Simulation summary

1. clean C54-TiSi₂(001) slab, surface Ti atom (bonded to 8 Si, and to S of the adsorbate; level with the adsorbate-free surface's top heavy atom) beside intact adsorbed MeSH, coverage 0.64 per nm²: RPBE ΔSCF on r²SCAN+rVV10 geometries (remark: its lab check passed, but had no case like this; the thin slab distorts; the surface is metastable, as it has a lower form; its calibration, in a metal, may not carry over) Ti 2p3/2 XPS peak position on a Fermi-referenced binding-energy scale calibrated with one measured line 453.86 eV
2. bare TiO₂ anatase (101) surface, surface Ti atom (bonded to 5 O, and to Cl of the adsorbate; 0.7 Å below the adsorbate-free surface's top heavy atom; one of 2 alike) beside reacted MoOCl4 (split into Cl3MoO (on O and Ti) and Cl (on Ti)), coverage 0.86 per nm²: PBEsol ΔSCF on r²SCAN+rVV10 geometries (remark: its lab check passed, but had no case like this; its calibration, in a metal, may not carry over; other products may be lower; less sure for a transition metal in a compound) binding energy E_b of the titanium 2p3/2 level with respect to the vacuum level of the surface without adsorbates (calibrated to one measured line) 462.80 eV
3. hydroxylated (0001) surface of α-Al₂O₃ with a bridging OH density of 15.3 nm⁻², Ti atom (bonded to 4 Br, and to 3 O of the surface) of intact adsorbed TiBr4, coverage 0.73 per nm²: r²SCAN ΔSCF on r²SCAN+rVV10 geometries (remark: its lab check passed, but had no case like this; its calibration, in a metal, may not carry over; less sure, as electrons probably drifted into a level that the hole pulls down; less sure for a transition metal in a compound) binding energy E_b of the titanium 2p3/2 level with respect to the vacuum level of the surface without adsorbates (calibrated to one measured line) 461.86 eV
4. m-phase ZrO₂(010) film between TiN(001) contacts with 5.5 added oxygen atoms per square nanometer, added Ti atom (bonded to 6 O at 1.88 to 2.11 Å; 3.1 Å into the monoclinic ZrO2(010) from the electrode's outer plane) at Ti on Zr's site (3.0 Å into the monoclinic ZrO2(010) from the electrode's outer plane) in a stack: PBEsol ΔSCF on r²SCAN geometries (remark: atoms' shifts narrowly missed their lab check; one small model of the interface; a final state screened by an electron from the metal, up to 1 eV under the poorly screened one) Fermi-level-referenced Ti 2p3/2 binding energy (calibrated with one measured line) 457.06 eV, Ti 2p BE shift vs. the mean BE inside the defect-free electrode 1.57 eV, initial-state part of ΔE_B(Ti 2p) w.r.t. the mean E_B of interior electrode sites with the defect absent 1.52 eV, Ti 2p final-state shift vs. the mean peak position in the electrode interior in the absence of the defect 0.05 eV